DFT results

We ran r2SCAN+rVV10 on KCeGeS4 [P2_1] and found that its mean energy of the filled germanium 4s states measured from the valence band edge is -11.09 eV, its Ge 4p orbital occupancy per atom is 2.2, its S 3p orbital occupancy per atom is 4.7 and its mean energy of the filled sulfur 3p states measured from the valence band edge is -3.17 eV. When BaBiCuTe3 [P2_1/m] is calculated with r2SCAN+rVV10, the mean energy of the filled copper 3d states measured from the valence band edge is -2.16 eV, the Te 5s orbital occupancy per atom is 1.8, the mean energy of the filled tellurium 5s states measured from the valence band edge is -11.13 eV, the Te 5p orbital occupancy per atom is 4.8 and the mean energy of the filled tellurium 5p states measured from the valence band edge is -2.69 eV.